{"formula": "monoclinic HfO2", "case": "rhenium substituting for hafnium, N↑ − N↓ equivalent to 1 μB at q = -2 and 0 μB at q = -3, higher-lying local minimum at q = -2", "xc": "r²SCAN + one-dimensional multiphonon theory with HSE06 coupling", "remark": "one charge is never the lowest (negative U); such values missed their lab check badly, and real capture can be far faster", "electron trapping cross-section at 300 K, direct multiphonon mechanism, trap charge -2 before capture [cm²]": 1.2e-18}